| Crystal | Symmetry | Case | Functional | Surface energy [J m⁻²] |
|---|---|---|---|---|
| Pt5In2 | Cccm | (130) surface | r²SCAN | 1.23 |